formula; space group; system; functional; remark; result
In4P2AsSb; P-4m2; -; r²SCAN; -; bulk modulus 58 GPa
monoclinic Ca2HfZrAs4; P2/m; -; HISS; -; volume 23 Å³/atom
tetragonal Mg4Mn4SnSi2Ge; I4mm; -; SCAN; doubtful: it includes the strain energy of another functional's geometry; energy of mixing from Mg4Mn4Si3Ge and Mg4Mn4Sn3Ge in the I4mm structure 24.14 meV/atom
Sc2Te2O6ClF; Pm; -; PBEsol; -; "hole mass (harmonic mean over directions) 2.673 m_e; shear modulus (Hill average) 16.86 GPa; Young's modulus (Hill average) 44.33 GPa; Poisson's ratio (Hill average) 0.315; longitudinal speed of sound in a polycrystal 3.948 km/s"
rhombohedral Ti3S5Se; R3; -; LDA; -; formation energy -1.4 eV/atom
tetragonal Ti4GaSi; I422; -; optB86b-vdW; doubtful: it includes the strain energy of another functional's geometry; formation energy -0.5 eV/atom
tetragonal K3NbO4; I4/mmm; -; MACE-MPA-0 (machine-learned potential); without LO-TO splitting; highest zone-center phonon frequency 740 cm-1
tetragonal CuAl2BiSe2; I-4m2; -; PET-OMAD-S (machine-learned potential); -; bulk modulus 58 GPa
WPtNi; I4mm; -; MACE-MPA-0 (machine-learned potential); -; lowest optical phonon at the zone centre (negative if imaginary) 93.74 cm⁻¹
rutile IrO2; -; +2% uniaxial strain along [110]; mBEEF; -; "density of states within about 0.2 eV of the Fermi level 0.493 states/eV per atom; energy relative to the unstrained cell 5.516 meV/atom; uniaxial stress, positive in tension 8.654 GPa"
Zr2ZnIn; P4/mmm; -; HISS; -; theoretical band gap 0.0 eV
hexagonal CsAlSi; P63/mmc; -; PET-OMAD-S (machine-learned potential); -; lowest optical phonon at the zone centre (negative if imaginary) 38.15 cm⁻¹